Simulation summary

Calculations on the Ti-terminated C49 TiSi2(010) / 7 atomic planes of Ta-terminated rock-salt TaN(111) / Ti-terminated C49 TiSi2(010) junction (stack listed bottom to top, 8:12:8 surface unit cells, maximum strain 2.9%, twist between close-packed rows of successive crystals 11° then 11°) with r2SCAN (remark: an idealized interface) yield a net Bader charge per area of the lower TiSi2 of -0.5 e/nm², a net Bader charge per area of the TaN of 1.0 e/nm² and a net Bader charge per area of the upper TiSi2 of -0.5 e/nm².